Calculated properties

We ran DFT (r2SCAN) on Au2InGaO6 in C2/c and found that its one-dimensional r.m.s. amplitude of vibration of gold atoms at 298 K is 0.061 Å, its one-dimensional r.m.s. amplitude of vibration of indium atoms at 298 K is 0.086 Å, its one-dimensional r.m.s. amplitude of vibration of gallium atoms at 298 K is 0.071 Å and its one-dimensional r.m.s. amplitude of vibration of oxygen atoms at 298 K is 0.088 Å.
When Ca5GeBr12 in C2/m is calculated with r2SCAN+rVV10, the one-dimensional r.m.s. amplitude of vibration of calcium atoms at 298 K is 0.152 Å, the one-dimensional r.m.s. amplitude of vibration of germanium atoms at 298 K is 0.147 Å and the one-dimensional r.m.s. amplitude of vibration of bromine atoms at 298 K is 0.153 Å.